DFT results

Crystal, Symmetry, Case, Theory, Remark, Result
sapphire (aluminium oxide), -, "arsenic substituting for aluminum, charge -3, spin 1/2, about C1 symmetry, nucleus: Al with 6 O at 1.85 to 2.02 Å, 2.67 Å from the atom with the most spin", r²SCAN on HSE06 geometries, "this charge is never the stable one; the sign means little, as η is near 1", ²⁷Al C_Q 3.44 MHz
wurtzite AlN, P63mc, "Al on N's site, charge +1, spin 3/2, about C3v symmetry, nucleus: Al with 4 Al at 2.37 to 2.39 Å, part of the defect and with the most spin", HSE06 hybrid DFT, -, ²⁷Al C_Q -4.01 MHz; asymmetry of the EFG tensor 0.00; Voronoi spin population of the atom 1.175 electrons; site-projected net spin of s character (PAW sphere) 0.031 electrons; spin-up minus spin-down p occupation in the atom's PAW sphere 0.485 electrons; d-orbital spin population in the atom's PAW sphere 0.018 electrons